Compound & Space group & System & Method & Result \\
\hline
beryllium telluride & F$\bar{4}$3m, #216 & point defect N$_\text{Te}$ & r2SCAN with HSE06 band edges & charge-state transition level (-/0) referenced to the VBM 0.13 eV; charge-state transition level (-/0) under the CBM 2.57 eV \\
BrNpO$_2$ & P2$_1$/m, #11 & - & r2SCAN+rVV10 & monolayer thickness t (top to bottom atomic plane) 7.49 Å; layer strain upon isolation from the bulk 0.0 %; interlayer spacing in the crystal 10.08 Å; closest atomic contact between neighboring layers 3.84 Å \\
rhombohedral BaTiO3 & R3m & Ru on Ti's site & HSE06 & zero-phonon transition energy for electron capture by the q = +1 defect 2.23 eV; relaxation energy E$_{rel}$ (electron capture, initial charge +1) 0.87 eV; average phonon energy for electron capture in charge state +1 72 meV; S (Huang–Rhys, lower bound) for e⁻ capture at q = +1 12.2; classical activation energy for non-radiative electron capture by a centre of charge +1 0.53 eV; emission peak energy for radiative electron capture in charge state +1 1.36 eV \\
GeI$_2$Sc$_2$ & R$\bar{3}$m, #166 & - & r2SCAN+rVV10 & theoretical smallest direct gap 0.84 eV; theoretical band gap in the presence of spin-orbit coupling 0.00 eV \\